Computed values

DFT-PBEsol predicts that tetragonal CuNi2Sn (I4/mmm) (+1% biaxial strain in the (001) plane) has a min. optical phonon freq. at Γ (imag. as negative) of 150.8 1/cm.